thermal ALD of Rh on Rh(111) from Rh(MeCp)(chd), then H2O, doses: 10 Pa for 2 s then 100 Pa for 10 s, with 5 s purges, chd: 1,3-cyclohexadiene | a mean-field microkinetic model on RPBE//rev-vdW-DF2 (worse than guessing on published processes) (remark: this model missed its lab check; the model has no sink for the precursor's carbon, so any that stays limits growth; no growth of Rh; that may be false, as this functional puts deposition too far uphill) | net Rh gain per ALD cycle at a substrate temperature of 100 °C: 0.00 atoms/nm² | net Rh gain per ALD cycle at a substrate temperature of 200 °C: 0.00 atoms/nm² | net Rh gain per ALD cycle at a substrate temperature of 300 °C: 0.00 atoms/nm² | net Rh gain per ALD cycle at a substrate temperature of 400 °C: 0.00 atoms/nm²
RhH(PF₃)₄/SiH₄ thermal ALD process for RhSi on Si-terminated RhSi(011) (MnP type, b < a < c setting), doses: 10 Pa for 2 s then 100 Pa for 10 s, with 5 s purges | a mean-field microkinetic model on RPBE//rev-vdW-DF2 (worse than guessing on published processes) (remark: this model missed its lab check; growth from the precursor alone may be false; no growth of RhSi; that may be false, as this functional puts deposition too far uphill) | net Rh gain per ALD cycle at a substrate temperature of 400 °C: 0.00 atoms/nm² | net Si gain per ALD cycle at a substrate temperature of 400 °C: 0.00 atoms/nm²